AsNb₂O₁₀Ta (space group Pm, monoclinic), P = 2.5 GPa / GLLB-SC / CBM effective mass: 1.04 m_e